Simulation summary

Compound & Space group & Case & Method & Remark & Result \\
\hline
gaseous Rh(MeCp)(C2H4)2 & - & name: bis(ethylene)(methylcyclopentadienyl)rhodium & ωB97M-V//ωB97X-D3(BJ) & the ion is at best metastable & Rh 4d character of the excess-electron orbital in the relaxed anion 48 %; C 2p character of the excess-electron orbital in the relaxed anion 46 %; root-mean-square (RMS) radius of the orbital occupied by the extra electron in the geometry-optimized anion 2.1 Å \\
Zr2Si (dizirconium silicide) & I4/mcm, No. 140 & off-center Cl on the Zr site & PBEsol + defect scattering theory & not checked against measurements & isotropic average of the dilute-limit defect resistivity per at.% 62.8 μΩ cm per at.% \\